Calculated properties

rutile MgF2 (P42/mnm), interstitial P
functional: r2SCAN with HSE06 band edges
remark: a lower state may be missing; an unsure finite-size correction; a charge may not be stable; the host's gap may be too narrow
transition level above valence band (-2/-3): 8.28 eV
transition level below conduction band (-2/-3): 1.19 eV

amorphous Ga-Zn oxide (Ga:Zn = 1:2), O atom (bonded to 1 Ga and 2 Zn; to 1 Ga and 3 Zn without the defect; 3.16 Å from the defect) at interstitial H (charge -1; as a hydroxyl; nearest metals Ga at 2.3 Å, Zn at 2.3 Å, Zn at 2.4 Å, Zn at 2.6 Å and Zn at 2.7 Å)
functional: DFT-r2SCAN
remark: such values missed their lab check; a learned potential made the glass; metals trap two of the electrons, and in HSE06 such forms are almost never as stable as charge +1; includes a lasting rearrangement of the glass
quadrupole coupling C_Q of ¹⁷O: 5.37 MHz
field-gradient asymmetry η: 0.54

2H-AlN, H substituting for N
functional: DFT-r2SCAN
remark: may be far off, from a poor partition
Bader charge of the H atom (defect charge +2): -0.88 e
Bader charge of the H atom (defect charge 0): -0.99 e
Bader charge of the H atom (defect charge -1): -1.03 e

the aqueous cleavage of the Si-F bond of Si(SiH3)3-F (a cluster model of silicon after a halogen's etch) by water (helped by HF), 3 further explicit waters, etchant at 1 mol/L, associative path
functional: DLPNO-CCSD(T)/CBS//B3LYP-D4 plus ωB97M-V/SMD solvation
remark: this method missed its lab check; the change with temperature is unreliable
log10 of the Eyring rate per bond in s⁻¹ (80 °C, 1 mol/L of etchant): -1.8

N on O's site in amorphous In-Ga-Zn oxide (In:Ga:Zn = 1:3:2), at an O site originally bonded to Ga at 1.82 Å, Ga at 1.83 Å, Zn at 1.99 Å
functional: DFT-r2SCAN
remark: a learned potential made the glass; not checked against measurements, and a related check on crystals missed; one site in one model
reaction energy of filling the O vacancy (negative if favourable) (from ½N2, charge 0 when empty and -1 when filled, Fermi level at the conduction band minimum): 0.01 eV
reaction energy of filling the O vacancy (negative if favourable) (from ½N2, charge +2 when empty and -1 when filled, Fermi level at the conduction band minimum): -1.39 eV

the gas-phase ion-pair formation e⁻ + PH2(SiH3) → PH2⁻ + SiH3⁺ + e⁻
functional: CCSD(T)//ωB97X-D3(BJ)
remark: not checked against measurements
thermochemical threshold energy at 0 K: 9.86 eV

amorphous Si40O40N18C10H14 cell representing SiOCN with 11 at.% H, reaction Si-C + H2 → Si-H + H-C of one molecule with one Si-C bond, at one 1.83 Å bond picked as typical, with the attacked Si bonded to 1 O, 1 N and 2 C, and the leaving C to 4 Si at angles of 105°, 107° and 117° to the bond, at the transition state
functional: r2SCAN+rVV10
remark: the glass is a bond-switching model; other bonds change too
Bader charge of the attacked Si: 2.95 e
Bader charge of the leaving C: -2.37 e
Bader charge of the molecule's attacking H: -0.59 e
Bader charge of the transferred H: 0.09 e

bare TiN(100), reaction Ru(tmm)(CO)3 → Ru(tmm)(CO)2* + CO* (Ru(tmm)(CO)3 = tricarbonyl(trimethylenemethane)ruthenium), 1.16 nm² cell
functional: r2SCAN+rVV10
Ru-C distance at the transition state (a bond that the reaction breaks): 2.74 Å
lower bound on the transition state's imaginary frequency: 53 cm-1
zero-point correction to the transition-state energy (relative to the separated reactants): -0.06 eV